DFT results

1. Co5Ge2Si3 (P4/mmm, No. 123): r2SCAN meta-GGA magnetic moment 0.42 Bohr magnetons per atom
2. HfCo2Cu (P3m1, No. 156), fixed TiCo2Cu cell: DFT (PBE) magnetic moment 0.77 Bohr magnetons per atom
3. Ag2MnVF7 (Imma): r2SCAN meta-GGA magnetic moment 0.64 Bohr magnetons per atom
4. MnBi2SnO6 (Cm, No. 8): r2SCAN meta-GGA magnetic moment 0.48 Bohr magnetons per atom
5. TiNbCrN3 (P-3m1, No. 164), P-3m1 ordered phase, 0% dissimilar pairs: r2SCAN meta-GGA magnetic moment 0.41 Bohr magnetons per atom
6. manganese tungstate (Cmmm, No. 65), spins antiparallel between neighbouring (110) planes: DFT (PBEsol) magnetic moment 0.00 Bohr magnetons per atom
7. BaCaMn2Bi4 (P4mm, No. 99): WC (remark: not the ground state) magnetic moment 0.97 Bohr magnetons per atom
8. CoNiO4, ultrathin sheet, uniaxial ε = +2% along the shortest lattice translation: DFT (PBE) magnetic moment 0.17 Bohr magnetons per atom